* KHSe3 (P-1), (100) surface, 12.6 Å film: LDA (remark: doubtful: it includes the strain energy of another functional's geometry) surface energy 0.26 J/m2
* tetragonal Ti4VGa5 (#123): LDA (remark: doubtful: it includes the strain energy of another functional's geometry) formation energy -0.47 eV/atom
* Sc2PN (P4/mmm): PET-OMat-S (machine-learned potential) volume 15.4 Å³/atom
* chalcopyrite lithium gallium telluride: GW (G0W0 from PBE) computed band gap 2.60 eV [measured: band gap = 2.31 eV (chalcopyrite)]
* hexagonal Au3Ag (#194), (0001) surface, d_slab = 9.6 Å: r2SCAN work function 4.92 eV
* cubic K2LaRuO6 (#225), neutral K-site vacancy (V_K), 30-atom host supercell: optB86b-vdW density of states within about 0.4 eV of the Fermi level 0.467 states/eV per atom
* NbPd, (101) film, about 9 Å thick ({111} on the underlying cubic axes), with Mn for the outermost Nb: PBEsol density of states within about 0.2 eV of the Fermi level 0.943 states/eV per atom, spin polarisation near the Fermi level -25.05 %, largest spin moment on one atom 3.861 μB
* CaFeC, (100)-oriented slab, ~12 Å thick, indexed on the ordered crystal's axes, outermost Ca replaced by Cd: r2SCAN work function 4.30 eV